| Compound | Space group | Method | Remark | Directional harmonic mean hole mass ⟨1/m$_h$*⟩⁻¹ [m₀] |
|---|---|---|---|---|
| Al1 B3 N4 | Pmm2, orthorhombic | rev-vdW-DF2 | doubtful | 1.138 |